DFT results

Calculations on the H interstitial near the amorphous HfO₂/monolayer WSe₂ interface (0.3 Å on the monolayer WSe₂ side of interface 1, bonded to 1 oxygen at charge +1 but to 1 hafnium at charge -1) with TASK (remark: one site in one model; one charge is only metastable; the same calculation in HSE06 missed its lab check) yield a transition level above valence band of monolayer WSe2 (+1/0) of 3.18 eV and a transition level above valence band of monolayer WSe2 (+1/-1) of 1.60 eV.